RPBE//rev-vdW-DF2 run on O₂* splitting into 2 O* on Ru(10-15) precovered with 1.2 dmpd per nm², 1.69 nm² cell, dmpd: 2,4-dimethylpentadienyl (remark: any barrier to entering the layer is left out) finished: transition-state level on the energy profile, with the gas-phase reactant as zero = -2.30 eV
harmonic transition-state theory on optB88-vdW//rev-vdW-DF2 run on the reaction Ti(CH3)2Cp2* → Ti(CH3)Cp2* + CH3* on Si/Ti-terminated C54-TiSi2(131) (axes a < b < c) (remark: the same calculation in rev-vdW-DF2 missed its lab check on barriers; an adsorbate's ring lies on the surface, and has nearly left its metal; the barrier may be too low, as DFT didn't follow the whole path) finished: lg(k_rev/s⁻¹) at 300 °C, site-normalised, unit coverages = 1.7